formula & space group & system & method & remark & result \\
\hline
the reaction SiBrI* → SiI* + Br* on Si-terminated NbSi2(10-12) & - & - & RPBE//rev-vdW-DF2 & not checked against measurements; a pose with a barely broken bond is lower & reaction energy for separately adsorbed reactants and products -0.88 eV \\
Al2Y & Fd-3m & randomly placed Al vacancies, 5.9 per 100 lattice sites, or 9% of the Al sites & LDA on PBEsol geometries & - & Fermi-level DOS per atom 0.68 states/(eV atom) \\
a-SiO$_2$ with an OH site density of 4.1 sites/nm² & - & reaction AlMe2(OiPr) → AlC4H10O* + CH3* (AlMe2(OiPr) = isopropoxodimethylaluminium), 1.45 nm² cell, gas at 10 Pa & transition-state theory on rev-vdW-DF2//r2SCAN+rVV10 & this method missed its lab check on sticking probabilities; one patch of a glass that a learned potential made; the adsorbed and transition states count from slightly different forms of the surface; the slab has a lower form; with estimated vibrations & log10(net TOF / s⁻¹) at 150 °C, without competing reactions -30.3; log10(net TOF / s⁻¹) at 250 °C, without competing reactions -23.2; log10(net TOF / s⁻¹) at 350 °C, without competing reactions -20.0; log10(net TOF / s⁻¹) at 450 °C, without competing reactions -17.7 \\
the reaction SiClF2* → SiF2* + Cl* on Si-terminated NiSi2(111) & - & - & RPBE//rev-vdW-DF2 & not checked against measurements & reaction energy for separately adsorbed reactants and products 0.21 eV \\
monoclinic HfO2(001) on amorphous SiO2 & - & Hf atom (bonded to 6 O at 2.03 to 2.25 Å and 1 H at 2.04 Å; bonded to the added H; 1.0 Å into the monoclinic HfO2 from the interface) at an O vacancy with added 2 H (charge 0; 0.3 Å into the amorphous SiO2 from the interface) in a stack & hybrid DFT (HSE06) & one small model of the interface; atoms move off their sites & IAO atomic charge of hafnium in the electronic ground state 1.56 e \\
InGaZnO$_4$ with an amorphous structure & - & Zn atom (bonded to 5 O; 3.22 Å from the defect) at interstitial H (charge -1; as a hydroxyl; nearest metals Ga at 2.3 Å, Ga at 2.4 Å, Ga at 2.7 Å, Zn at 2.7 Å and Zn at 2.7 Å) & DFT (r2SCAN) & not checked against measurements; a learned potential made the glass; the structure isn't a minimum in HSE06; it may ionize in a larger cell; metals trap two of the electrons, and in HSE06 such forms are almost never as stable as charge +1; includes a lasting rearrangement of the glass; without the cell's charged background, about 0.2 eV higher per unit of positive charge; with the core hole its sign may differ & initial-state Zn 1s core-level binding energy shift relative to the Zn average in the defect-free film 0.56 eV; initial-state Zn 1s core-level binding energy shift relative to the same atom in the defect-free structure 0.47 eV \\
bare Rh(111) & - & Si atom (bonded to 4 O) of intact adsorbed Si(OEt)4, coverage 1.01 per nm² & PBEsol ΔSCF on r2SCAN+rVV10 geometries & its lab check passed, but had no case like this; the hole is probably overscreened in this small cell & Si 2p3/2 binding energy (referenced to the Fermi level, calibrated to one measured line) 102.91 eV \\
Si$_2$H$_6$ on non-crystalline Al$_2$O$_3$ with 7.2 F per nm² & - & coverage 0.90 per nm², intact & r2SCAN+rVV10 & one small patch, and a learned potential made the glass; the surface is metastable, as it has a lower form & d$_{min}$(H_ads-Al_surf) 1.96 Å; largest-magnitude change in Si-H bond length on adsorption (signed) 0.026 Å; largest change in Si-Si bond length on adsorption 0.006 Å \\
gaseous MgF(NH2)⁻ & - & doublet, anion of: amidofluoromagnesium & ωB97X-D3(BJ) & - & Hirshfeld partial charge on magnesium -0.02 e; Hirshfeld partial charge on fluorine -0.50 e; stockholder (Hirshfeld) charge on the amido ligand -0.47 e; Hirshfeld spin population on the Mg atom 0.91; Hirshfeld spin population on the F atom 0.03; amido ligand spin population (Hirshfeld) 0.07 \\
Ti(N(CH3)2)4 adsorbed on Al-terminated Al3Ti(110) & - & - & rev-vdW-DF2 & this method missed its lab check on binding energies & adsorption Gibbs free energy ΔG$_{ads}$(T, p) at T = 200 °C and p = 10 Pa, harmonic approximation 0.38 eV; adsorption Gibbs free energy ΔG$_{ads}$(T, p) at T = 300 °C and p = 10 Pa, harmonic approximation 0.77 eV; adsorption Gibbs free energy ΔG$_{ads}$(T, p) at T = 400 °C and p = 10 Pa, harmonic approximation 1.15 eV \\
wurtzite zinc oxide & #186 & substitutional F impurity at the O site paired with a substitutional N impurity at the O site, charge +1, spin 1/2, about Cs symmetry, nucleus: F with 4 Zn at 2.15 to 2.24 Å, part of the defect, 3.21 Å from the atom with the most spin & PBEsol on HSE06 geometries & - & local spin population from Voronoi analysis -0.002 electrons \\
Co(PF$_3$)$_3$ on the mixed cobalt/silicon-terminated CoSi (100) surface & - & - & rev-vdW-DF2 & this method missed its lab check; some starts fell apart, so it may be short-lived & ΔE$_{form}$ (ref. Co(s), HF(g), PH$_3$(g), H$_2$(g)) -7.50 eV \\
HF-aided reaction of Si(NHSiH$_3$)$_2$F-NHSiH$_3$ (SiN cluster model) with liquid water to break the Si-N bond & - & 3 further explicit waters, etchant at 1 mol/L, associative path & ωB97M-V/SMD//B3LYP-D4 & this method missed its lab check; ωB97M-V's Si-N barriers are far below those from measured etch rates & overall free-energy barrier ΔG‡ (25 °C, largest climb from the reactants or any earlier minimum, even an off-pathway one) 64.7 kJ mol⁻¹; common logarithm of the transition-state theory (TST) rate per bond per second in 1 molar etchant at 25 °C 1.5; log10 of the bimolecular Eyring rate constant per bond (L mol⁻¹ s⁻¹, 25 °C, dilute limit) 2.5 \\
elementary step NH$_2$NH* + * → NH$_2$N* + H* on Ru(0001) & - & - & harmonic transition-state theory on optB88-vdW//rev-vdW-DF2 & the same calculation in rev-vdW-DF2 missed its lab check on barriers & log10 of the forward rate constant in s⁻¹ at 200 °C 1.4; log10 of the forward rate constant in s⁻¹ at 300 °C 3.5; log10 of the forward rate constant in s⁻¹ at 400 °C 5.0; log10 of the reverse rate coefficient in s⁻¹ per surface site at 300 °C, for unit coverages of the reacting species 0.8 \\
pristine m-ZrO$_2$($\bar{1}$11) after substitution of S for 1.5 O/nm² & - & reaction O(surface) + 1/2 S2(g) → S(surface) + 1/2 O2(g), 1.33 nm² cell & HSE06//r2SCAN+rVV10 & not checked against measurements & mean reaction energy between zero coverage and this coverage 1.20 eV \\
the gas-phase dissociative ionization e⁻ + HfCl3(acac) → HfCl3 + acac⁺ (rearranged) + 2 e⁻ & - & acac: acetylacetonato & r2SCAN-D4//ωB97X-D3(BJ) & not checked against measurements & thermochemical reaction threshold ΔE(0 K) 13.92 eV \\
amorphous Ta2O5 with 4.7 OH per nm² & - & reaction O-H* + MoO2Cl2 → O-MoO2Cl* + HCl at a full inhibitor layer of butanethiol (bound by BuSH + OH* → C4H9S* + H2O; 3.1 per nm²), less one molecule per cell,, 1.27 nm² cell & rev-vdW-DF2//r2SCAN+rVV10 & not checked against measurements; one patch of a glass that a learned potential made; the slab has a lower form & ΔE$_r$ for forming the adsorbed products from the non-interacting reactants -0.45 eV \\
Ti_Ir in Ir(111) (site depth 4.4 Å) & - & - & rev-vdW-DF2 & this method missed its lab check on pure metals & Ti-for-Ir substitution energy vs. solid titanium and iridium -2.70 eV \\
diamond cubic silicon & - & B at a substitutional site paired with Cr in an interstitial position, charge 0, spin 5/2, about C3v symmetry, nucleus: B with 4 Si at 2.07 to 2.17 Å and 1 Cr at 2.25 Å, part of the defect, 2.25 Å from the atom with the most spin & DD-PBE0 on HSE06 geometries & - & isotropic hyperfine parameter a for ¹¹B -4.72 MHz; b(¹¹B) (A∥ = a + 2b) 0.73 MHz; ¹¹B quadrupolar coupling constant C$_Q$ -0.66 MHz; local spin population from Voronoi analysis 0.083 electrons \\
the gas-phase dissociative electron attachment e⁻ + SeH(OiPr) → SeH + OiPr⁻ & - & - & ωB97M-V//ωB97X-D3(BJ) & not checked against measurements & thermochemical reaction threshold ΔE(0 K) 0.43 eV \\
NH$_2$/NH-terminated amorphous Si$_3$N$_4$ (4.3 NH$_2$/nm², 4.3 NH/nm²) & - & reaction N-H* + HfCl4 → N-HfCl3* + HCl at a full inhibitor layer of dichlorodimethylsilane (bound by SiMe2Cl2 + H* → SiC2H6Cl* + HCl; 2.6 per nm²), less one molecule per cell,, 1.16 nm² cell, gas at 10 Pa & transition-state theory on ωB97M-V//r2SCAN+rVV10 & not checked against measurements; from a constrained structure, not a true saddle; its edge-sharing tetrahedra may be unusually reactive; one patch of a glass that a learned potential made; the products lie above the transition state; the slab has a lower form; with estimated vibrations & activation energy for reaction out of the adsorbed state from the Arrhenius equation at 250 °C 1.21 eV; log10 of the surface reaction rate constant relative to the adsorbed state, k in s⁻¹, T = 250 °C 1.4; base-10 logarithm of the reactive sticking coefficient, 250 °C -0.1 \\
two-atom system of uncharged Cu and Pd in free space & - & lowest electronic state found, relative to the separate atoms & scalar-relativistic ωB97M-V & not checked against measurements & energy relative to the separated atoms at R = 1.3 Å 33.63 eV; energy relative to the separated atoms at R = 1.4 Å 20.68 eV; energy relative to the separated atoms at R = 1.5 Å 12.42 eV; energy relative to the separated atoms at R = 1.6 Å 7.163 eV; energy relative to the separated atoms at R = 1.8 Å 1.739 eV; energy relative to the separated atoms at R = 2 Å -0.354 eV \\
3C-silicon carbide & #216 & Cr in an interstitial position & DD-RSH-CAM & a lower state may be missing; less sure for a partly filled d or f shell; a charge may not be stable; this method missed its lab check & transition level ε(3+/2+) measured from the VBM 0.26 eV; transition level ε(3+/2+) measured down from the CBM 2.18 eV \\
W native oxide, modeled as a-WO$_3$ with 4.1 OH/nm² & - & bis(tert-butylimido)bis(dimethylamido)molybdenum adsorbed, 1.46 nm² cell & transition-state theory on r2SCAN+rVV10 & not checked against measurements; one patch of a glass that a learned potential made & Arrhenius desorption activation energy of the intact molecule at 250 °C 1.39 eV; log10(A$_{des}$ / s⁻¹) for molecular desorption at 250 °C 21.8; log10 of the molecular desorption rate constant in s⁻¹ at 150 °C 5.2; log10 of the molecular desorption rate constant in s⁻¹ at 250 °C 8.4; log10 of the molecular desorption rate constant in s⁻¹ at 350 °C 10.5; log10 of the molecular desorption rate constant in s⁻¹ at 450 °C 12.0 \\
bare (100) face of TiN & - & reaction Mo(NtBu)2(NMe2)2 → Mo(NtBu)2(NMe2)* + NMe2* (Mo(NtBu)2(NMe2)2 = bis(tert-butylimido)bis(dimethylamido)molybdenum) at a full inhibitor layer of trimethoxy(propyl)silane (bound by Si(nPr)(OMe)3 → SiC5H13O2* + CH3O*; 1.7 per nm²), 1.78 nm² cell & r2SCAN+rVV10 & its electronic state is in doubt & partial charge of the reacting Ti atom at the transition state from Bader analysis 1.95 e; partial charge of the reacting Mo atom at the transition state from Bader analysis 2.00 e; partial charge of the reacting N atom at the transition state from Bader analysis -1.14 e \\
amorphous hydrogenated silicon carbide (a-SiC:H) containing 42 at.% hydrogen (Si$_{40}$C$_{44}$H$_{60}$ model) & - & reaction Si-CH3 + H2 → Si-H + CH4 of one molecule with one Si-CH3 bond, at one 1.89 Å bond picked for a low transition state, with the attacked Si bonded to 3 C and 1 Si, and the leaving C to 3 H and 1 Si at angles of 107°, 107° and 119° to the bond, with the molecule beside it, before it reacts & r2SCAN+rVV10 & the glass is a bond-switching model & Bader effective charge of the Si being attacked 2.01 e; Bader charge of the leaving carbon -0.67 e; AIM charge on the attacking hydrogen atom from the reactant molecule -0.06 e; Bader effective charge of the H atom that undergoes transfer 0.03 e \\
O in place of one Cu atom 2.5 Å below the Cu(110) surface & - & O relaxes off the site & r2SCAN+rVV10 on rescaled rev-vdW-DF2 geometries & the same calculation in rev-vdW-DF2 missed its lab check on pure metals & substitutional formation energy E$_f$ (μ_O from gaseous H$_2$O minus H$_2$, μ_Cu from bulk solid Cu) 2.57 eV; segregation energy relative to the equivalent site 3.7 Å below the surface (negative if this site is favored) -0.03 eV \\
otherwise H-terminated Si$_{0.5}$Ge$_{0.5}$(001)-(2×1), coherently strained to Si (−2.0% strain) & - & reaction Ge2H6(g) → GeH3* + GeH3* (dissociative adsorption) at the two atoms of one dimer (bare Ge and bare Ge), 2.36 nm² cell & HSE06-D3(BJ)//r2SCAN+rVV10 & r2SCAN+rVV10 missed its lab check on barriers; one random arrangement of the alloy; other bonds change too; the product isn't quite the equation's & ΔE‡_rev 1.27 eV \\
gaseous AlMe(nBu) & - & name: butyl(methyl)aluminium & ωB97M-V//ωB97X-D3(BJ) & - & ΔE$_{relax}$ (cation, neutral geometry → cation geometry) -1.07 eV; energy change on structural relaxation of the anion after vertical electron attachment -0.40 eV \\
monoclinic hafnium oxide & - & substitutional Nb impurity at the Hf site, charge +1, no free-carrier scattering, 1e20 defects/cm³, averaged over directions & PBEsol (partly with r2SCAN force constants) + T-matrix and Boltzmann transport & the same calculation in r2SCAN missed its lab check on dopants that give free carriers; the defect's scattering is probably a little low; the host's anharmonic force constants fit less well than usual & lattice thermal conductivity (T = 300 K, boundary mean free path Λ$_b$ = 20 nm) 5.13 W m⁻¹ K⁻¹; lattice thermal conductivity (T = 300 K, boundary mean free path Λ$_b$ = 100 nm) 8.05 W m⁻¹ K⁻¹; lattice thermal conductivity (T = 300 K, boundary mean free path Λ$_b$ = 1000 nm) 11.2 W m⁻¹ K⁻¹ \\
a-InGaZnO (In:Ga:Zn = 1:1:2) & - & 10 O atoms (those within 4 Å of the defect) at an O vacancy (charge 0; the missing O was bonded to 1 Ga and 2 Zn; nearest metals Ga at 1.5 Å, Zn at 1.6 Å, Zn at 2.0 Å, Zn at 3.5 Å and Zn at 3.6 Å) & DFT (r2SCAN) & not checked against measurements; a learned potential made the glass & average defect-induced change in the initial-state O 1s binding energy of the same atoms 0.01 eV \\
Ag in place of one Si atom 3.2 Å below the Si-terminated Mo3Si(110) surface & - & - & BEEF-vdW on rescaled rev-vdW-DF2 geometries & the same calculation in rev-vdW-DF2 missed its lab check on pure metals & Ag-for-Si substitution energy vs. solid silver and silicon 2.78 eV \\